According to PBEsol0, AlGaIn₂Sb₄ [P4̄2m] (remark: doubtful: it includes the strain energy of another functional's geometry) has an enthalpy of mixing ΔH_mix from the P4̄m2 end members InAlSb₂ and InGaSb₂ of 0.439 meV/atom.